First-principles data

* trigonal AlNiCo2Fe2 (P-3m1, no. 164): r2SCAN cell volume per atom 11.6 A^3/atom
* cubic Na2Sr2S3O12 (I213, no. 199): HSE06 (remark: without LO-TO splitting) ω_max(Γ) 1224 1/cm
* cubic AgLa3 (221) (Pm-3m, no. 221): r2SCAN+rVV10 specific surface energy 0.82 J/m2
* Li2CdGeO4 (Pmn21): a calculation of effective masses (r2SCAN on HSE06's structure, without spin-orbit coupling) electron effective mass for density of states calculations 0.37 m₀, hole DOS mass 6.88 m₀, average effective mass of holes 2.77 m₀, minimum energy separation to the next conduction band for states near the CBM 2.69 eV, m*e along the lightest axis 0.34 m₀, electron effective mass in the heaviest direction 0.42 m₀
* rhombohedral Mg5Sn3C2N10 (R-3m, no. 166): PBEsol magnetic moment 0.00 μB/atom
* Ti7TaC8 (Fm-3m): r2SCAN ΔHf -0.98 eV atom⁻¹
* Ag3PTe4 (Pmn21): r2SCAN+rVV10 with independent particles and HSE06's gap, where absorption reaches 1 per μm photon energy at α = 1 × 10⁴ cm⁻¹ 0.69 eV
* orthorhombic MoTa (010) (Imma, no. 74): r2SCAN E_vac − EF 4.62 eV
* rhombohedral SrBa4O4 (R-3m, no. 166): r2SCAN, for the best-conducting or the mean polarisation lowest plasmon energy for the most conductive or the average polarisation 1.84 eV
* monoclinic Sr4Sb2Se (Cc, no. 9): G0W0 with spin-orbit coupling theoretical band gap 2.07 eV
* monoclinic Ru2TiO6 (P21/c, no. 14): r2SCAN cell volume per atom 10.5 A^3/atom
* tetragonal Zr2YN3 (P4/nmm, no. 129): r2SCAN ρ_calc 6.76 g/cm^3, energy relative to competing phases 46 meV per atom, energy of cohesion 6.90 eV atom⁻¹, D(EF) 0.28 per eV per atom
* 1T-SiTe2 (P-3m1): rev-vdW-DF2 theoretical band gap 0.00 eV
* Na4Pd2O (I4/mmm), (105) surface: r2SCAN specific surface energy 0.51 J/m2
* cubic Ti6ScMgN8 (Fm-3m, no. 225): r2SCAN, from the optical spectrum ħω_p (Drude) 5.78 eV
* BeB10C4 (C2): r2SCAN+rVV10 theoretical band gap 1.53 eV
* rhombohedral SnHfS3 (R-3, no. 148): HSE06 theoretical minimum direct band gap 1.93 eV
* orthorhombic Sn2Be3P4Se (P222, no. 16): r2SCAN modulus of rigidity 54 GPa, elastic modulus 132 GPa
* K2NiO2 (I4/mmm): r2SCAN+U magnetic moment 0.00 μB/atom
* cubic Bi6Sn2Zn3Cs2 (I-43m, no. 217): r2SCAN ρ_calc 7.40 g/cm^3, energy of cohesion 2.14 eV atom⁻¹
* HfTe5 (Cmcm): r2SCAN+D4 ρ_calc 6.62 g/cm^3, energy relative to competing phases -13 meV per atom, D(EF) 0.03 per eV per atom; vs experiment: density 6.858 g/cm³ (X-ray lattice constants)
* Ta4C3 (P63/mmc): PBEsol ΔHf -0.66 eV atom⁻¹
* orthorhombic SiSeS (Pmmn, no. 59): r2SCAN+rVV10 bulk modulus B0 35 GPa
* HoIr3B2 (P6/mmm): r2SCAN intrinsic resistivity at 300 K 52.4 μΩ·cm
* triclinic CAsOF7 (P1, no. 1): r2SCAN+rVV10 ρ_calc 3.12 g/cm^3, energy of cohesion 4.03 eV atom⁻¹
* CsMo3O8 (P-3m1): r2SCAN+U ΔHf -2.08 eV atom⁻¹
* BeAl10O16 (R3m): r2SCAN modulus of rigidity 118 GPa, elastic modulus 300 GPa
* triclinic Cu4Si2SeS5 (P1, no. 1): r2SCAN bulk modulus B0 85 GPa
* NaCu3Hf2O6 (C2/m): r2SCAN magnetic moment 0.00 μB/atom
* orthorhombic neodymium oxytungstate (Nd2WO6) (P212121, no. 19), gap: HSE06: r2SCAN+U with the gap of HSE06, with independent particles absorber thickness for OD = 3 at λ = 193 nm 86 nm, n (film, λ = 193 nm) 2.18, film extinction coefficient at 193 nm 1.22
* zinc-blende indium monophosphide, wavelength: 670, thickness: 2000, diameter: 20, bias: 3, gap: HSE06, bands: semilocal, shift: 0.35: AMSET (on r2SCAN's bands) (remark: with an input set by hand) μn (photodiode) 3085.5 cm² V⁻¹ s⁻¹, μp in the photodiode 137.3 cm² V⁻¹ s⁻¹
* Zr3Zn (P4/nmm): r2SCAN magnetic moment 0.00 μB/atom